Simulation summary

formula & symmetry & case & theory & 50% thermal conductivity accumulation frequency at 100 nm grain size [1/cm] & 90% thermal conductivity accumulation frequency at 100 nm grain size [1/cm] \\
\hline
Sr3Fe3NbSi2O14 & P321 & at 300 K & r²SCAN+U & 77 & 315 \\